First-principles data

SnAs2 (Pbam)
functional: r2SCAN+rVV10
theoretical minimum vertical gap between the valence and conduction bands: 0.62 eV
theoretical SOC-corrected band gap: 0.50 eV

C16H26Cl4N2O8Pt (P-1, no. 2)
functional: HSE
theoretical minimum vertical gap between the valence and conduction bands: 3.71 eV
theoretical SOC-corrected band gap: 3.50 eV
theoretical lowest direct bandgap including spin-orbit interaction: 3.50 eV

C14H8O3 (C2/c, no. 15)
functional: HSE
theoretical minimum vertical gap between the valence and conduction bands: 2.86 eV
theoretical SOC-corrected band gap: 2.82 eV

CsRbGeF6 (P312, no. 149)
functional: HSE
theoretical minimum vertical gap between the valence and conduction bands: 8.04 eV
theoretical SOC-corrected band gap: 8.03 eV

C4H8N3O3P (P21, no. 4)
functional: HSE
theoretical minimum vertical gap between the valence and conduction bands: 3.49 eV
theoretical SOC-corrected band gap: 3.49 eV

CuSiF6 (P-1)
functional: HSE
theoretical minimum vertical gap between the valence and conduction bands: 4.82 eV

EuCO3 (Pnma, no. 62)
functional: HSE
theoretical minimum vertical gap between the valence and conduction bands: 2.58 eV

CdZnS2 (Pmc21, no. 26)
functional: r²SCAN
theoretical minimum vertical gap between the valence and conduction bands: 2.01 eV

TlAgMg2S4 (I-42m)
functional: r²SCAN
theoretical minimum vertical gap between the valence and conduction bands: 1.41 eV
theoretical SOC-corrected band gap: 1.40 eV

Sr2Hf3O8 (C2/m, no. 12)
functional: HSE
theoretical minimum vertical gap between the valence and conduction bands: 6.15 eV
theoretical SOC-corrected band gap: 5.95 eV
theoretical lowest direct bandgap including spin-orbit interaction: 6.13 eV

Zn3V2Si4O14 (C2/c, no. 15)
functional: HSE
theoretical minimum vertical gap between the valence and conduction bands: 3.12 eV

Mg2VF6 (P42/mnm, no. 136)
functional: HSE
theoretical minimum vertical gap between the valence and conduction bands: 3.89 eV

α-Sm2Mo3O12
functional: r²SCAN
remark: 4f levels left out
theoretical minimum vertical gap between the valence and conduction bands: 3.75 eV

Sr2ZnPtO6 (R-3)
functional: HSE
theoretical minimum vertical gap between the valence and conduction bands: 0.73 eV

Rb2CrCl5 (P4/mmm, no. 123)
functional: HSE
theoretical minimum vertical gap between the valence and conduction bands: 3.00 eV

C5H11CuN3O3 (P-1)
functional: HSE
theoretical minimum vertical gap between the valence and conduction bands: 4.47 eV